First-principles data

* CH3C(C)OH(ads) on Ir(100): rev-vdW-DF2 shortest bond from adsorbate C to surface Ir 2.17 Å, longest C-C bond length within the adsorbate 1.48 Å, C-H bond length within the adsorbate 1.10 Å, C-O bond length within the adsorbate 1.31 Å, O-H bond length within the adsorbate 1.01 Å